Simulation summary

1. MnAlPb in I4mm, No. 107: DFT-HSE06 (remark: doubtful: it relaxed to a cell whose proportions differ from the given one's by over 8%) magnetization M 1.38 μB per atom
2. PbRe2O6 in P-31m: DFT-r2SCAN magnetization M 0.44 μB per atom
3. Fr2MnI2Cl4 in I4/mmm, No. 139: r2SCAN+rVV10 magnetization M 0.33 μB per atom
4. Cu2CdVS2Se2 in Fmm2, No. 42, lattice fixed to that of Cu2CdSnS2Se2: DFT-HSE06 magnetization M 0.12 μB per atom
5. Cs2KCuF6 double perovskite, under biaxial strain of -1.6% in the (111) plane: r2SCAN+rVV10 magnetization M 0.20 μB per atom
6. trimanganese silicide in P63/mmc, No. 194, lattice fixed to that of Mn3Ge: DFT-PBEsol magnetization M 1.12 μB per atom
7. Fe3MoAl2 in P3m1: DFT-r2SCAN magnetization M 1.13 μB per atom
8. CaFe2I6 in C2/m, No. 12, lattice fixed to that of PbFe2I6: rVV10 (remark: doubtful: the cell isn't fully relaxed) magnetization M 0.89 μB per atom
9. MgScIrNi in F-43m, No. 216, lattice fixed to that of MgScIrRh: WC magnetization M 0.00 μB per atom
10. kagome-staircase nickel orthovanadate: N12 magnetization M 0.46 μB per atom
11. TaRu2Cu in I-4m2, No. 119, lattice fixed to that of TaRu2Pt: DFT-r2SCAN magnetization M 0.38 μB per atom
12. MnSnS4 in P2/m, No. 10, +4.5% shear, axes [010] and [001]: DFT-r2SCAN magnetization M 0.50 μB per atom
13. Ag2Ni5 in I4/mmm: DFT-HSE06 (remark: doubtful: the cell isn't fully relaxed) magnetization M 0.62 μB per atom
14. Co2NiAl in P4/mmm, No. 123, uniaxial strain ∥ [110]: -1%: DFT-PBEsol magnetization M 0.69 μB per atom
15. MnPtNi4 in Cmmm: DFT-PBEsol magnetization M 1.00 μB per atom
16. La2Mn2O3Te2 in I4/mmm, -2.4% biaxial strain in the (100) plane: Hartree-Fock magnetization M 0.00 μB per atom